Crystal; System; Functional; Remark; 2D density of Zr(film)···Ir(electrode) close contacts [per nm²]; Shortest contact distance between film Zr and electrode Ir atoms [Å]; ⟨d⟩ of Zr(film)–Ir(electrode) contacts [Å]
FE Hf0.5Zr0.5O2(111) (Pca2_1) between (111)-oriented iridium plates with no voltage across them; 6 cation planes thick, ordered alloy, fcc Ir strained to fit the film, abrupt single-domain model, polarization counted from cubic fluorite, with 1/2 O removed and 1/2 F added for each outermost cation at its top interface, polarized toward the top interface, at the interface that the polarization points away from; r2SCAN+rVV10; not checked against measurements; 13.3; 3.03; 3.39